DFT results

Ta2NbC3 (I4/mmm), (001) surface, 6.7 Å film | GGA-PBE | average nearest-neighbor distance: 2.168 Å | separation of the film's two opposite outermost atomic planes: 4.670 Å | minimum atomic pair distance r_min: 2.089 Å